formula	space group	case	functional	remark	largest spin moment on one atom [μB]
Ag4Mn2O5	Fddd, no. 70	-	DFT (r2SCAN)	-	3.650
MnZnCr4O8	I-4m2, no. 119	-	PBE+U	-	4.560
LiPdVF6	P-31c, no. 163	-	DFT (r2SCAN)	-	1.730
Cr2Sb2Ga2O9	Pbam, no. 55	-	DFT (r2SCAN)	-	2.830
CaCoCr3O8	R-3m, no. 166	-	PBE+U	-	2.500
Cr3CoAg3O8	C2/m, no. 12	-	PBE+U	-	2.920
H4CuO2Cl2	C2/m, no. 12	-	DFT-PBE	not the ground state	0.619
Cs2Co3ZrF12	R-3m, no. 166	-	PBE+U	-	2.790
Mg3MnO4	C2/m	+1.5% uniaxial strain along [001]	hybrid DFT (HSE06)	-	4.225
CrGeO3	R-3, no. 148	-	DFT (r2SCAN)	-	2.718
Li2MnV3O8	R3m, no. 160	-	LAK	-	4.279
Na8CrAs4	Fd-3m	-	DFT-PBE	-	2.290